Calculated properties

[vdW-DF2] atomic N adsorbed on bare NiSi(010), in the setting Pnma, whose b is the shortest axis, θ = 0.89 nm⁻² (remark: the thin slab distorts; the surface is metastable, as it has a lower form): shortest bond from adsorbate N to surface Si = 1.74 Å